Calculated properties

- Sn3S4Se2, 2D form, isotropic in-plane strain of +0.5%: PBEsol hole mass (harmonic mean over directions) 0.464 m_e
- cubic perovskite barium zirconium oxide, uniaxially strained by +2.25% along [001]: mBJ (remark: doubtful) hole mass (harmonic mean over directions) 1.562 m_e
- Zn2SnGeO6 (R3, No. 146), uniaxially strained by +3% along [0001]: PBEsol hole mass (harmonic mean over directions) 2.037 m_e, energy relative to the unstrained cell 6.188 meV/atom, uniaxial stress, positive in tension 6.559 GPa
- Sn5MgO6 (P4mm, No. 99), (001) plane strained biaxially by +2.25%: LDA hole mass (harmonic mean over directions) 1.631 m_e, energy relative to the unstrained cell 8.857 meV/atom, mean in-plane stress, positive in tension 3.697 GPa
- hafnium germanate (R-3m, No. 166): AM05 hole mass (harmonic mean over directions) 0.969 m_e
- Be3ZnO4 (Amm2), +0.75% uniaxial strain along [010]: r2SCAN hole mass (harmonic mean over directions) 1.374 m_e
- W2Mo2S7Se (Pm, No. 6), (001) plane strained biaxially by -1.5%: LDA hole mass (harmonic mean over directions) 0.803 m_e
- InGaO3 (R32): LDA (remark: doubtful) hole mass (harmonic mean over directions) 2.356 m_e
- Ga2AlPAs2 (Imm2, No. 44): PBE hole mass (harmonic mean over directions) 0.153 m_e
- cesium thallium trichloride (Fm-3m, No. 225): r2SCAN hole mass (harmonic mean over directions) 0.613 m_e
- HfPtS4 (P2/m, No. 10), uniaxially strained by +1.5% along [100]: PBE+D3(BJ) hole mass (harmonic mean over directions) 0.601 m_e, energy relative to the unstrained cell 0.395 meV/atom, uniaxial stress, positive in tension 0.521 GPa
- Y3TaO7 (C2221), +2% uniaxial strain along [010]: PBE hole mass (harmonic mean over directions) 1.841 m_e
- Zn2HfSnO6 (R3), +1.6% biaxial strain in the (11-20) plane: PBEsol (remark: doubtful) hole mass (harmonic mean over directions) 3.863 m_e
- TaIrO4 (P21/c, No. 14), external pressure of 10 GPa: r2SCAN (remark: doubtful) hole mass (harmonic mean over directions) 1.133 m_e
- Sr3Zr2HfO9 (P-3m1), on the lattice of Ba3Zr2HfO9: PW91 hole mass (harmonic mean over directions) 1.313 m_e
- Tl2SnPbI6 (P4/m, No. 83): PBE hole mass (harmonic mean over directions) 0.180 m_e
- gamma-tritin tetranitride: r2SCAN (remark: doubtful) hole mass (harmonic mean over directions) 0.831 m_e
- HfZrSnO6 (P3m1, No. 156), external pressure of 10 GPa: PBE hole mass (harmonic mean over directions) 0.975 m_e
- PbZnSSe (R3m): PBEsol hole mass (harmonic mean over directions) 0.489 m_e
- Bi3SbSeTe5 (Pm, No. 6), uniaxially strained by -1.6% along [100]: PBE+D3(BJ) (remark: doubtful: the gap is so narrow that the bands may be inverted) hole mass (harmonic mean over directions) 0.089 m_e
- GaB5N5P (Amm2, No. 38): PBE+D3 (remark: doubtful) hole mass (harmonic mean over directions) 0.438 m_e
- WMoO6 (P21, No. 4), (001) plane strained biaxially by +2%: PBE (remark: doubtful) hole mass (harmonic mean over directions) 1.478 m_e
- cubic sodium metaniobate: mBJ (remark: doubtful) hole mass (harmonic mean over directions) 1.892 m_e
- Zn2SeTe (P3m1, No. 156): PBE hole mass (harmonic mean over directions) 0.195 m_e, shear modulus (Hill average) 23.44 GPa, Young's modulus (Hill average) 60.49 GPa, elastic constant C11 81.07 GPa, elastic constant C12 34.89 GPa